Simulation summary

[r2SCAN] Ir₃B₂ in Fdd2, #43, arsenic dissolved at low concentration: E_sol(As_B) = 1.23 eV, E_sol(As_B) at the solubility limit = 2.06 eV, As_B defect relaxation volume ΔV_rel = 10.8 Å³